{"formula": "N2H4* dissociation to NH2NH* + H* on C6H6/Mo(110) with 1.7 C6H6 species/nm²", "case": "1.75 nm² cell", "xc": "harmonic transition-state theory on RPBE//rev-vdW-DF2", "remark": "any barrier to entering the layer is left out", "log10(reaction probability per collision from the gas) at 300 °C, site blocking by the layer ignored": -5.1}
{"formula": "CH3OH(a) → CH3O(a) + H(a) on Ru(0001) precovered with 1.3 hexafluoroacetylacetonato ligands/nm²", "case": "1.59 nm² cell, hfac: hexafluoroacetylacetonate", "xc": "harmonic transition-state theory on r2SCAN+rVV10//rev-vdW-DF2", "remark": "the same calculation in rev-vdW-DF2 missed its lab check on clean surfaces' barriers; the barrier may be too high, as the path starts above the reactants' lowest state; any barrier to entering the layer is left out", "log10(reaction probability per collision from the gas) at 300 °C, site blocking by the layer ignored": -1.3}